Computed values

tetragonal Fe2CoPt (I-4m2, no. 119) was studied in GGA-PBEsol, where its energy of formation equals -0.06 eV/atom. tetragonal Mn5NiS8 (I-4m2, no. 119) was studied in HSE, where its largest spin moment on one atom equals 4.038 μB. orthorhombic GaAl2PAs2 (Immm, no. 71) was studied in GGA-PBEsol (remark: without LO-TO splitting), where its top optical phonon equals 286 cm-1. Within r2SCAN+rVV10, the (1 1 0) surface of orthorhombic WIrCo2 (Cmcm, no. 63) (9.1 Å film) (remark: doubtful: it includes the strain energy of another functional's geometry) is found to have a surface energy of 3.02 J/m2.